[transition-state theory on HSE06-D3(BJ)//r2SCAN+rVV10] amorphous Si3N4 surface with 4.3 NH2 nm⁻² and 4.3 NH nm⁻², reaction Ru(tmm)(CO)3 → Ru(tmm)(CO)2* + CO (Ru(tmm)(CO)3 = tricarbonyl(trimethylenemethane)ruthenium) at a full inhibitor layer of octylphosphonic acid (bound by OctPO3H2 + NH2* → PC8H18O3* + NH3; 4.3 per nm²), less one molecule per cell,, 1.16 nm² cell, gas at 10 Pa (remark: not checked against measurements; a lower path may exist; a structure isn't fully relaxed; energies may be too low, as the slab itself rearranged; from a constrained structure, not a true saddle; its edge-sharing tetrahedra may be unusually reactive; one patch of a glass that a learned potential made; the reference layer relaxed to a lower form; the slab has a lower form; with estimated vibrations): log10 of the rate constant from the adsorbed state in s⁻¹ at 250 °C = -53.2
[transition-state theory on optB88-vdW//r2SCAN+rVV10] methylated amorphous SiO2 (a model of SiOCH), with 2.8 Si-CH3 and 1.4 OH per nm², carrying the product of O-H* + Mo(MeCp)(CO)2(NO) → O-Mo(CO)2(NO)* + MeCpH, reaction Mo(CO)2(NO)* + H2 → MoH(CO)2(NO)* + H* (with that H on an atom that held the fragment), 1.45 nm² cell, gas at 10 Pa (remark: not checked against measurements; one patch of a glass that a learned potential made; the product can fall back, so it assumes a further step that takes 1 s; the slab may have a lower form; with estimated vibrations): log10 of the net rate per site in s⁻¹ at 150 °C, ignoring competing reactions = -22.0, log10 of the net rate per site in s⁻¹ at 250 °C, ignoring competing reactions = -19.9, log10 of the net rate per site in s⁻¹ at 350 °C, ignoring competing reactions = -18.6, log10 of the net rate per site in s⁻¹ at 450 °C, ignoring competing reactions = -17.6
[transition-state theory on optB88-vdW//r2SCAN+rVV10] clean (10-10) surface of ruthenium, reaction Hf(NMe2)4 → C8H23HfN4* + H* (by C-H scission; Hf(NMe2)4 = tetrakis(dimethylamido)hafnium) at a full inhibitor layer of aniline (bound by aniline → C6H6N* + ½ H2; 3.3 per nm²), less one molecule per cell,, 0.92 nm² cell, gas at 10 Pa (remark: not checked against measurements; its electronic state is in doubt; r2SCAN+rVV10's magnetism here may be an artefact; with estimated vibrations): log10 of the backward rate constant (s⁻¹) at 250 °C = 6.6, log10 of the reaction probability per impingement at T = 250 °C = -5.1
[transition-state theory on optB88-vdW//r2SCAN+rVV10] amorphous HfO2 with 6.7 OH per 100 Å² of surface, reaction O-H* + Hf(MeCp)2Me(OMe) → O-Hf(MeCp)2(OMe)* + CH4 (Hf(MeCp)2Me(OMe) = methoxo(methyl)bis(methylcyclopentadienyl)hafnium) at a full inhibitor layer of ethanol (bound by EtOH + OH* → C2H5O* + H2O; 5.9 per nm²), less one molecule per cell,, 1.19 nm² cell, gas at 10 Pa (remark: not checked against measurements; a spectator ligand has slipped on or left its metal; one patch of a glass that a learned potential made; with estimated vibrations): activation energy of the reaction from the adsorbed state, from the local Arrhenius slope at 250 °C = 2.39 eV, log10 of the rate constant from the adsorbed state in s⁻¹ at 250 °C = -13.0, log10 of the backward rate constant (s⁻¹) at 250 °C = -4.8, log10 of the reaction probability per impingement at T = 250 °C = -21.0
[rev-vdW-DF2//r2SCAN+rVV10] clean (110) surface of tungsten, reaction Ta(NtBu)(NMe2)3 → C10H26N4Ta* + H* (by C-H scission; Ta(NtBu)(NMe2)3 = (tert-butylimido)tris(dimethylamido)tantalum) at a full inhibitor layer of aniline (bound by aniline → C6H6N* + ½ H2; 2.7 per nm²), 1.48 nm² cell (remark: not checked against measurements; an unconfirmed saddle; the inhibitors move aside, over an unknown barrier): transition-state energy relative to the separated reactants = 0.40 eV, activation barrier from the adsorbed state = 1.24 eV, ΔETS, inhibited minus uninhibited surface, each at its best site = 3.78 eV
[transition-state theory on rev-vdW-DF2//r2SCAN+rVV10] amorphous Al2O3 with 7.2 OH per 100 Å² of surface, reaction O-[C5H10F3Si]* + MoO2Cl2 → O-MoO2Cl* + [C5H10F3Si]Cl at a full inhibitor layer of (dimethylamino)dimethyl(3,3,3-trifluoropropyl)silane (bound by SiMe2(C2H4CF3)(NMe2) + H* → SiC5H10F3* + C2H7N; 1.8 per nm²), less one molecule per cell,, 1.11 nm² cell, gas at 10 Pa (remark: not checked against measurements; one patch of a glass that a learned potential made; the slab has a lower form; with estimated vibrations): log10 of the rate constant from the adsorbed state in s⁻¹ at 400 °C = 0.9
[r2SCAN+rVV10] clean (111) surface of copper, reaction HfCp(NMe2)3 → Hf(C5H5)(NMe2)2* + NMe2* (HfCp(NMe2)3 = (cyclopentadienyl)tris(dimethylamido)hafnium) at a full inhibitor layer of isopropanol (bound by iPrOH → C3H7O* + ½ H2; 3.4 per nm²), 1.48 nm² cell (remark: not checked against measurements; the inhibitors move aside, over an unknown barrier): transition-state energy relative to the separated reactants = 1.71 eV, activation barrier from the adsorbed state = 2.37 eV, ΔETS, inhibited minus uninhibited surface, each at its best site = 2.48 eV, ΔE_rxn (separated reactants → adsorbed products) = 1.34 eV
[transition-state theory on r2SCAN+rVV10] bare TiN(100) surface, reaction Mo(CO)6 → Mo(CO)5* + CO* at a full inhibitor layer of ethanol (bound by EtOH → C2H5O* + ½ H2; 6.7 per nm²), 1.78 nm² cell, gas at 10 Pa (remark: not checked against measurements; from a constrained structure, not a true saddle; its electronic state is in doubt; the product can fall back, so it assumes a further step that takes 1 s; with estimated vibrations): log10 of the net rate per site in s⁻¹ at 150 °C, ignoring competing reactions = -20.9, log10 of the net rate per site in s⁻¹ at 250 °C, ignoring competing reactions = -19.8, log10 of the net rate per site in s⁻¹ at 350 °C, ignoring competing reactions = -19.2
[HSE06-D3(BJ)//r2SCAN+rVV10] Si(100)-2×1 fully covered by H–Si–Si–OH dimers with the same orientation along the row, reaction O-H* + MoCl5 → O-MoCl4* + HCl at a full inhibitor layer of (dimethylamino)trimethylsilane (bound by SiMe3(NMe2) + H* → SiC3H9* + C2H7N; 3.4 per nm²), less one molecule per cell,, 1.18 nm² cell (remark: not checked against measurements; its electronic state is in doubt): transition-state energy relative to the separated reactants = 0.31 eV, ΔETS, inhibited minus uninhibited surface, each at its best site = 1.36 eV
[transition-state theory on r2SCAN+rVV10] clean (110) surface of molybdenum, MoCl5 adsorbed on a full inhibitor layer of iodoethane (bound by EtI → C2H5* + I*; 2.6 per nm²), less one molecule per cell,, 1.54 nm² cell, gas at 10 Pa (remark: not checked against measurements; the inhibitors move aside, over an unknown barrier; with estimated vibrations): log10 of the equilibrium fractional coverage by the intact molecule at 400 °C, ignoring reactions = 0.0
[rev-vdW-DF2//r2SCAN+rVV10] Si0.5Ge0.5(100)-(2×1):H (1 H per dimer atom), reaction GeCl4 → GeCl3* + Cl* (opening one of the surface's Si-Ge bonds), 1.22 nm² cell (remark: not checked against measurements; one random arrangement of the alloy; other bonds change too): ΔE_rxn (separated reactants → adsorbed products) = 0.17 eV